DFT results

B2GP-PLYP-D3(BJ)//ωB97X-D3(BJ) run on gas-phase dissociative ionization e⁻ + Hf(NMe2)3(OAc) → Hf(NMe2)2(OAc) + NMe2⁺ (rearranged) + 2 e⁻ (remark: not checked against measurements) finished: thermodynamic energy threshold E_thr at 0 K = 10.00 eV
ωB97M-V/SMD//B3LYP-D4 run on the aqueous cleavage of the Ge-O bond of Ge(OH)3-OSiH3 (a cluster model of SiGe's oxide) by HF, 1 further explicit water, etchant at 1 mol/L, associative path (remark: this method missed its lab check) finished: free energy of the pre-reaction complex with respect to the isolated reactants at 25 °C = 23.2 kJ/mol, Gibbs energy change at 25 °C on going from the separated reactants to transition state 1 (Ge-F formation accompanied by 2 H transfers) = 45.0 kJ/mol, free energy of the second transition state (2 hydrogen transfers) with respect to the isolated reactants at 25 °C = 40.5 kJ/mol, ΔG of the second intermediate vs. separated reactants (adduct, 25 °C) = 18.5 kJ/mol, Gibbs energy ΔG of the Ge–O bond-breaking transition state TS3 at 25 °C referenced to infinitely separated reactants = 24.7 kJ/mol, ΔGPC relative to isolated reactants (T = 25 °C) = 18.6 kJ/mol
PBEsol ΔSCF on r2SCAN+rVV10 geometries run on bare rutile TiO2(110), O atom (in CHO2; bonded to C, and to Ti of the surface; one of 2 alike) of reacted HCOOH (split into CHO2 (on Ti) and H (on O)), coverage 0.87 per nm² (remark: other products may be lower) finished: BE(O 1s) relative to E_vac of the surface prior to adsorption (single-line experimental calibration) = 538.06 eV, O 1s relative binding energy (substrate line set to zero) = 1.94 eV
PBEsol on HSE06 geometries run on hexagonal La2O3 (P-3m1), Ge on La's site next to Ge on La's site, charge -1, spin 1/2, about C1 symmetry, nucleus: La with 7 O at 2.33 to 2.88 Å, 3.81 Å from the atom with the most spin (remark: this charge is never the stable one) finished: net unpaired spin inside the atomic Voronoi polyhedron = 0.010 electrons
HSE06-D3(BJ)//r2SCAN+rVV10 run on α-Al2O3(0001) hydroxylated to 15.3 bridging OH/nm², reaction O-H* + ZrI4 → O-ZrI3* + HI (first ligand exchange), lateral cell size 1.37 nm² (remark: r2SCAN+rVV10 missed its lab check on barriers; a higher saddle may lie on the way; a lower path may exist) finished: E_act (adsorbed reactants → TS) = 1.87 eV, TS energy relative to isolated reactants = -1.59 eV, Ea,rev (from adsorbed products) = 0.80 eV
r2SCAN + transition-state theory with r2SCAN vibrations run on the Si vacancy on Si-terminated C11b MoSi2(101), ideal cut, lowest-energy termination (remark: this method missed its lab check on pure metals' adatoms; this ideal face wouldn't be stable in equilibrium; may not be converged with the cell's size) finished: log10 [δ_sD_s (cm³/s)] along [010], 100 °C, stoichiometric compound = -45.6, log10 [δ_sD_s (cm³/s)] along [010], 300 °C, stoichiometric compound = -32.8, log10 [δ_sD_s (cm³/s)] along [010], 400 °C, stoichiometric compound = -29.2
PBE0-D3(BJ) on r2SCAN+rVV10 geometries run on Si-rich a-SiN:H with 13 at.% H (Si52N56H16 model), reaction Si-Si + HCl → Si-Cl + H-Si of one molecule with one Si-Si bond, at one 2.43 Å bond picked for a low transition state, with the attacked Si bonded to 1 H, 2 N and 1 Si, and the leaving Si to 3 N and 1 Si at angles of 91°, 98° and 145° to the bond (remark: the glass is a bond-switching model) finished: calculated electronic gap of the cell at k = 0 before the gas molecule enters = 3.99 eV, calculated reactant-state energy gap of the cell at the Gamma point (molecule alongside) = 3.97 eV, calculated E_LUMO − E_HOMO at Γ for the TS cell = 3.62 eV, calculated cell bandgap at the Γ point after the reaction = 4.15 eV
r2SCAN run on amorphous In-Ga oxide (In:Ga = 2:1), H atom (neighbours In at 1.88 Å (which has 4 O), In at 2.21 Å (5 O); nearest O at 2.50 and 2.65 Å) at an O vacancy holding two H (charge 0; as two H on metals; the missing O was bonded to 4 In; nearest metals In at 2.2 Å, In at 2.2 Å, In at 2.3 Å, In at 2.4 Å and Ga at 3.7 Å) (remark: such values missed their lab check, which had only other elements; a learned potential made the glass) finished: nuclear quadrupole coupling constant C_Q of ²H = 0.035 MHz, asymmetry parameter η of the electric field gradient tensor = 0.45
TASK run on H-decorated O vacancy near the interface of amorphous Al2O3 on amorphous SiO2, depth in a-Al2O3 = 1.2 Å, relative to interface 2 (remark: one site in one model; shallow levels aren't counted; the passivant doesn't stay bonded at the defect; includes a wider rearrangement of the stack) finished: thermodynamically stable charge state with EF at the valence band maximum of amorphous Al2O3 = 3 e, stable charge state with the Fermi level at the conduction band minimum of a-Al2O3 = -1 e
PW6B95-D3(BJ)//ωB97X-D3(BJ) run on product complex of the gas-phase ligand exchange ScCp3 + AlCl3 → ScCp2Cl + AlCpCl2, calculated as a singlet (remark: not checked against measurements) finished: enthalpy minus the summed enthalpies of the isolated reactants, all at 298 K = -178.5 kJ/mol
r2SCAN run on Pd2Si (P-62m), gold impurity atoms dissolved, element-rich limits at μi = μi(pure element) or where a vacancy formation energy reaches zero, other compounds neglected (remark: not checked against measurements; this route is in doubt) finished: activation energy for interstitial diffusion at equilibrium under Pd-rich conditions, referenced to the most stable site = 4.33 eV, activation energy for interstitial diffusion at equilibrium under Si-rich conditions, referenced to the most stable site = 4.13 eV
HSE06 on r2SCAN geometries run on amorphous In-Ga-Zn-O (In:Ga:Zn = 2:1:3), In atom (bonded to 5 O; 3.26 Å from the defect) at interstitial H (charge -1; as a hydroxyl; nearest metals Zn at 2.4 Å, Ga at 2.4 Å, In at 2.6 Å, In at 2.8 Å and Zn at 3.0 Å) (remark: such values missed their lab check, which had only other elements; a learned potential made the glass; metals trap two of the electrons, and in HSE06 such forms are almost never as stable as charge +1) finished: indium-115 quadrupolar coupling C_Q = 324 MHz